When LiNbGa2 in P4/mmm is calculated with r²SCAN, the bulk modulus is 110 GPa.
When BaAu$_{11}$Sn in C2/m is calculated with r²SCAN, the bulk modulus is 100 GPa.
We ran r²SCAN on SiB4CP4 in R3m and found that its bulk modulus is 177 GPa.
When SrAgInP2 in P3m1 is calculated with r²SCAN, the bulk modulus is 55 GPa.
We ran r²SCAN on Ba$_{2}$WO$_{5}$ in Pnma and found that its bulk modulus is 90 GPa.
When Hf$_{4}$Ta$_{3}$Mo$_{4}$Os in R3m is calculated with r²SCAN, the bulk modulus is 200 GPa.
When SnB$_{4}$S$_{7}$ in Pmn2$_{1}$ is calculated with r²SCAN, the bulk modulus is 59 GPa.
We ran r²SCAN on GeAsTe in Pnna and found that its bulk modulus is 16 GPa.